DFT results

We ran HSE06 on a hydrogen substitutional on fluorine (HF) (2-fold site) in monoclinic F$_{5}$SrY (space group C2/c) (1/20 substitution) and found that its energy of substitution is 5.2 eV.
We ran BEEF-vdW on a (100)-oriented surface of tetragonal Cl$_{5}$Fr$_{2}$MoO (space group I4mm) (10.9 Å thick) and found that its EA is 4.9 eV.